First-principles data

With DFT (r2SCAN), we obtain for HfZr3GeSi (C2) a mean distance from Hf to its 15 nearest neighbours of 3.220 Å and a mean distance from Zr to its 15 nearest neighbours of 3.221 Å.
With DFT (r2SCAN), we obtain for HfTa3Pd2Si4 (Cm) a mean distance from Hf to its 15 nearest neighbours of 2.992 Å and a mean distance from Ta to its 15 nearest neighbours of 2.982 Å.